Calculated properties

| formula | symmetry | system | method | remark | result |
|---|---|---|---|---|---|
| amorphous In-Ga-Zn oxide (In:Ga:Zn = 1:3:6) | - | Zn atom (bonded to 4 O; 3.20 Å from the defect) at interstitial H (charge -1; as H on metal; nearest metals Ga at 1.6 Å, Zn at 2.1 Å, In at 2.7 Å, Zn at 3.2 Å and Ga at 3.3 Å) | HSE06 on r2SCAN geometries | such values missed their lab check; a learned potential made the glass; usually not the lowest form at this charge; includes a lasting rearrangement of the glass; the sign means little, as η is near 1 | zinc-67 quadrupolar coupling C_Q -20.8 MHz |
| amorphous Si3N4 with 4.3 NH2 and 4.3 NH per nm² | - | MoO2Cl2 adsorbed on a full inhibitor layer of pivalic acid (bound by tBuCOOH + NH2* → C5H9O2* + NH3; 3.4 per nm²), 1.16 nm² cell | optB88-vdW//r2SCAN+rVV10 | not checked against measurements; one patch of a glass that a learned potential made; the slab has a lower form | molecular ΔE_ads (negative for binding) -0.42 eV |
| substitutional F at the O site in amorphous InGaZnO4 | - | at an O position whose bonds measured 1.89 and 1.89 Å to Ga and 2.20 Å to In before the defect was introduced | HSE06 | a learned potential made the glass; not checked against measurements; one site in one model | reaction energy for filling the oxygen vacancy with ½F2 (charge state 0 → +1, Fermi level at the CBM, negative if favorable) -4.67 eV; reaction energy for filling the oxygen vacancy with ½F2 (charge state +2 → +1, Fermi level at the CBM, negative if favorable) -3.86 eV |
| loss of one H atom from adsorbed CH3CH2C(O)CHCCC to the Ir(211) surface, leaving CH3CHC(O)CHCCC* and H* | - | - | RPBE//rev-vdW-DF2 | - | activation barrier relative to the adsorbed reactant 1.21 eV |
| hydroxylated α-Al2O3(0001), with 15.3 bridging OH per nm² | - | band of the O-H stretch of OH bonded to two Al (the lower in wavenumber of 2 such; one mode per cell) at the reacting site after the step O-H* + O-HfCl3* → (O)2HfCl2* + HCl (earlier: HfCl4 binds at O-H and loses Cl as HCl), 1.4 nm² cell | rev-vdW-DF2 | such values missed their lab check in r2SCAN+rVV10; the product may have lower forms | harmonic vibrational frequency 3650 cm⁻¹ |
| amorphous SiO2 with 4.1 OH per nm² | - | reaction O-SiMe2(NMe2)* + H2O → O-SiMe2(OH)* + HNMe2 (co-reactant's ligand exchange; following O-H* + SiMe2(NMe2)2 → O-SiMe2(NMe2)* + HNMe2; the grafted Si is bonded to one O of the surface), 1.45 nm² cell | r2SCAN+rVV10 | this method missed its lab check on barriers; a higher saddle may lie on the way; one patch of a glass that a learned potential made; the saddle covers only a later part of the step | activation energy with respect to the adsorbed reactant 0.66 eV; E_TS − E(separated reactants) 0.08 eV; activation energy of the reverse reaction starting from the adsorbed products 0.87 eV; effective energy barrier including the desorption step (largest climb from any state to any later state) 0.66 eV |
| substrate-free ZrO2 film 6 cation layers thick, cut parallel to the (010) plane of the monoclinic P21/c crystal | - | NH-for-O exchange at a coverage of 1 per 27 Å² on each surface | r2SCAN+rVV10 | not checked against measurements | average cation Bader charge in cation layer 1 from the surface (averaged over both surfaces) 2.59 e; average cation Bader charge in cation layer 2 from the surface (averaged over both surfaces) 2.66 e; average cation Bader charge in cation layer 3 from the surface (averaged over both surfaces) 2.67 e |
| diamond cubic Si | Fd-3m | Ge on Si's site next to interstitial C, charge +1, spin 1/2, about Cs symmetry, nucleus: Si with 4 Si at 2.34 to 2.36 Å, 3.28 Å from the atom with the most spin, mean of 2 alike | PBEsol on HSE06 geometries | sensitive to the k-mesh | spin density integrated over the atom's Voronoi cell 0.023 electrons |
| InAl7N8 | Cm | beryllium at the indium position (Be_In), alloy with ordered site occupancies | HSE06 | - | Be–N nearest-neighbour bond length for charge 0 1.71 Å; off-centre displacement of the Be atom at charge 0 0.42 Å; Be–N nearest-neighbour bond length for charge -1 1.81 Å; off-centre displacement of the Be atom at charge -1 0.03 Å |
| thermal ALD of CoAl on Al/Co-terminated CoAl(110) from CoH(PF3)4, then Al(N(CH3)2)3, then H2 | - | doses: 10 Pa for 2 s then 100 Pa for 10 s then 100 Pa for 10 s, with 5 s purges | a mean-field microkinetic model on rev-vdW-DF2 (worse than guessing on published processes) | this model missed its lab check; growth from the precursor alone may be false; no growth of CoAl, with solid AlF3 favoured; that may be false, as this functional puts deposition too far uphill; not yet steady | net areal density of Al atoms added per cycle at 100 °C -0.0090 atoms/nm²; net areal density of Co atoms added per cycle at 100 °C 0.00 atoms/nm²; net areal density of Al atoms added per cycle at 200 °C 0.00 atoms/nm²; net areal density of Co atoms added per cycle at 200 °C 0.0084 atoms/nm² |
| reaction Pt(Cp)* → Pt(cyclo[CCHCHCHCH])* + H* on Si-terminated PtSi(011) (axes b < a < c) | - | - | r2SCAN+rVV10//rev-vdW-DF2 | the same calculation in rev-vdW-DF2 missed its lab check; the barrier may be too low, as DFT didn't follow the whole path | activation barrier relative to the adsorbed reactant 0.82 eV |
| amorphous In-Ga-Zn oxide (In:Ga:Zn = 4:1:1) | - | In atom (neighbours O at 2.07, 2.08, 2.15 and 2.18 Å; nearest metal In at 3.16 Å; 1.89 Å from the defect) with the most spin in its sphere at an O vacancy holding one H (charge 0; as H on metal; the missing O was bonded to 3 In and 1 Ga; nearest metals In at 1.8 Å, In at 1.9 Å, In at 2.5 Å, In at 3.3 Å and In at 3.4 Å) | LAK on r2SCAN geometries | a learned potential made the glass; it may ionize in a larger cell; this form is never the stable one in HSE06 | site-projected s spin magnetisation (PAW sphere) 0.060 electrons; p-projected spin density integrated over the atomic PAW sphere 0.054 electrons; l = 2 spin population in the atom's PAW augmentation sphere 0.009 electrons |
| gas-phase dissociative ionization e⁻ + In(NHMe) → In + NHMe⁺ (rearranged) + 2 e⁻ | - | - | ωB97M-V//ωB97X-D3(BJ) | not checked against measurements | thermochemical reaction threshold ΔE(0 K) 8.61 eV |
| the aqueous oxidation of the Si-Si bond of SiH2(OH)-Si(GeH3)3 (a cluster model of SiGe) by H2O2 | - | 3 further explicit waters, etchant at 1 mol/L, multistep oxidation | ωB97M-V/SMD//B3LYP-D4 | this method missed its lab check | E_elec(PC) rel. to isolated reactants -552.6 kJ mol⁻¹ |
| amorphous In2O3 | - | O atom (bonded to 4 In; 3.28 Å from the defect) at an O vacancy holding two H (charge +2; as one H on metal and a hydroxyl; the missing O was bonded to 4 In; nearest metals In at 2.0 Å, In at 2.3 Å, In at 2.4 Å, In at 3.0 Å and In at 3.7 Å) | r²SCAN | such values missed their lab check; a learned potential made the glass | ¹⁷O quadrupolar coupling constant C_Q 3.51 MHz; EFG asymmetry parameter η 0.81 |
| the aqueous equilibrium [Ga(H2O)6]³⁺ + C2H2N3⁻ ⇌ [Ga(C2H3N3)(OH)(H2O)4]²⁺ + H2O | - | ligand, in any protonation state: 1,2,3-triazole | ωB97M-V/SMD//B3LYP-D4 with 12 explicit outer waters | this method missed its lab check; the method's mean absolute error on like measurements is 1.8 log units | log10 of the complex formation constant at 25 °C 7.3; standard Gibbs free energy of reaction at 25 °C -41.8 kJ mol⁻¹ |
| a-InGaZnO (In:Ga:Zn = 2:3:1) | - | O atom (bonded to 3 Ga at 1.87 to 1.99 Å), defect-free, melt-quenched sample 2 | HSE06 on r2SCAN geometries | such values missed their lab check; a learned potential made the glass | ¹⁷O quadrupolar coupling constant C_Q 5.77 MHz |
| O vacancy with added NH near the interface of amorphous Al2O3 on bixbyite In2O3(001) | - | distance from interface 1 into the amorphous Al2O3: 0.1 Å | r²SCAN | one site in one model; this method missed its lab check | N-H bond distance, charge state 0 1.012 Å; harmonic N-H bond-stretching frequency, q = 0 3540 cm⁻¹; anharmonic N–H stretching frequency, charge state 0 3396 cm⁻¹; harmonic N–D stretching frequency, charge state 0 2586 cm⁻¹; N-D stretch frequency including anharmonicity, defect charge 0 2509 cm⁻¹ |
| SrAg | Pnma | r2SCAN-relaxed structure, b < c < a | r2SCAN with spin–orbit coupling + Boltzmann transport with a constant mean free path | not checked against measurements | orbital magnetoresistance with the field perpendicular to the current (three-axis average, field × mean free path = 100 T nm) 4.3 %; orbital magnetoresistance with the field perpendicular to the current (three-axis average, field × mean free path = 1000 T nm) 77 %; longitudinal Lorentz-force magnetoresistance Δρ/ρ_0 (three-axis mean, B × mean free path = 100 T nm) 1.1 %; longitudinal Lorentz-force magnetoresistance Δρ/ρ_0 (three-axis mean, B × mean free path = 1000 T nm) 14 % |
| formation of SiCl3 and OH from SiHCl3 and a free O atom via gas-phase abstraction | - | - | ωB97X-D3(BJ) | - | O-H distance (new bond, second product) 0.98 Å; Mayer bond order between the newly bonded O and H atoms in the second product 0.99; Hirshfeld charge on O in the second product -0.17 e |
| anatase TiO2 | - | (100) film at +1% biaxial strain, space group Imma, the ideal anatase cell's axes, single domain at 0 K and fixed strain | PBEsol | the same calculation in r2SCAN+rVV10 missed its lab check | Tr(ε_static)/3 55.3; static dielectric constant ε_s normal to the film plane 56.7; zero-frequency relative permittivity along a 56.7; ε_b(0) 78.9; static relative permittivity along the c axis 30.4 |
| aqueous InCl2(H2O)-SbH2 + HBr reaction (In–Sb cleavage, InSb cluster model) | - | microsolvated by 3 additional H2O, c(preassociated etchant) = 1 mol/L, entering ligand first adds to the metal center | ωB97M-V/C-PCM//B3LYP-D4 | this method missed its lab check; the metal has fewer neighbors than in many solids, so may react far more easily than its film; the metal may hold too few waters; ωB97M-V's barriers on metals are below measured ones | overall free-energy barrier ΔG‡ (25 °C, largest climb from the reactants or any earlier minimum) 87.7 kJ mol⁻¹; log10 of the per-bond transition state theory rate in s⁻¹ at 25 °C with 1 M preformed etchant complex -2.6 |
| wurtzite AlN with Y on 16.7% of the cation sites | - | (0001) film at +2% biaxial strain, one quasi-random Al40Y8N48 cell, single domain | r2SCAN+rVV10 | this method missed its lab check | clamped-film piezoelectric coefficient d33,f along the film normal 8.34 pm/V |
| hcp-Ru(0001)/rocksalt-HfN(001) (4 atomic layers)/hcp-Ru(0001) junction | - | layers named in order from the bottom, domain matching 5:3:5 in surface cells, strain within 2.3%, close-packed rows offset in azimuth by 14° then 14° relative to the preceding layer | r²SCAN | an idealized interface | net Bader charge per unit area of the lower Ru -3.2 e/nm²; HfN net Bader charge per unit interface area 6.3 e/nm²; σ_Bader(Ru, top) -3.2 e/nm² |
| Ga2O3 in the amorphous state | - | O atom (bonded to 4 Ga; to 3 Ga without the defect; 2.88 Å from the defect) at an O vacancy (charge +2; the missing O was bonded to 3 Ga; nearest metals Ga at 2.3 Å, Ga at 2.4 Å, Ga at 2.7 Å, Ga at 3.0 Å and Ga at 3.3 Å) | r²SCAN | not checked against measurements; a learned potential made the glass; without the cell's charged background, about 0.2 eV higher per unit of positive charge; with the core hole its sign may differ | O 1s binding energy shift in the initial-state approximation, relative to the O mean in the pristine film 0.13 eV; initial-state O 1s core-level shift (CLS) from the same atom's binding energy in the pristine structure 0.77 eV |
| gas-phase dissociation Al(MeCp)Me2⁺ → AlMe2 + MeCp⁺ | - | - | ωB97M-V//ωB97X-D3(BJ) | not checked against measurements; a ground state's spin is unsure | 0 K dissociation energy 3.83 eV |
| interstitial Ni inside the layer in free-standing monolayer 1T-SnS2 | - | - | r2SCAN+rVV10 with spin–orbit coupling | the same atoms are lower as another defect; a charge between them is left out, and may be lower; such values missed their lab check | transition level ε(2+/0) measured from the VBM 0.32 eV; transition level ε(2+/0) measured down from the CBM 1.63 eV; position of the +2/0 defect transition level relative to E_vac -6.79 eV |
| dissociative electron attachment to gas-phase SiH(NSi2H6) yielding Si(NSi2H6)⁻ + H | - | - | ωB97M-V//ωB97X-D3(BJ) | not checked against measurements | thermochemical reaction threshold ΔE(0 K) 2.46 eV |
| a-InGaZnO (In:Ga:Zn = 1:3:2) | - | O atom (neighbours Ga at 1.84 Å (which has 4 O), Ga at 1.88 Å (4 O), Zn at 1.96 Å (5 O); H at 2.25 Å; 2.25 Å from the defect) at interstitial H (charge 0; as H on metal; nearest metals Zn at 1.6 Å, In at 2.2 Å, Ga at 2.5 Å, Ga at 3.1 Å and Ga at 3.2 Å) | r²SCAN | a learned potential made the glass; the structure isn't a minimum in HSE06; this form is never the stable one in HSE06 | site-projected s spin magnetisation (PAW sphere) 0.002 electrons; p-projected spin density integrated over the atomic PAW sphere 0.108 electrons |
| breithauptite (nickel antimonide) | - | - | RPBE | not checked against measurements | total Fermi surface area, summed over both spins 31.4 Å⁻²; ⟨v_F⟩ 7.30 ×10⁵ m/s; Fermi-level DOS per atom 0.575 states/(eV atom) |
| a parallel bilayer of ZrS2 on H-MoTe2 in AbA BcA stacking | - | sites lettered from the bottom, anions in capitals, strained to a common lattice | rev-vdW-DF2 | not checked against measurements; rough, as the gap is nearly or fully closed; sensitive to the choice of valence shells | interlayer gap Δz between the interfacial atomic planes 3.112 Å |
| bare C54-TiSi2(001) | - | surface Ti atom (bonded to 8 Si, and to Cl and Hf of the adsorbate; level with the adsorbate-free surface's top heavy atom; one of 2 alike) beside intact adsorbed HfCl4, coverage 0.64 per nm² | r2SCAN ΔSCF on r2SCAN+rVV10 geometries | its lab check passed, but had no case like this; the thin slab distorts; the surface is metastable, as it has a lower form; partly dissociated, with a bond stretched by over 18% | Ti 2p3/2 binding energy shift relative to the substrate peak 0.60 eV; initial-state component of the Ti 2p3/2 binding energy shift with respect to the substrate line 0.91 eV; final-state contribution to the Ti 2p3/2 core-level shift relative to the substrate peak -0.31 eV |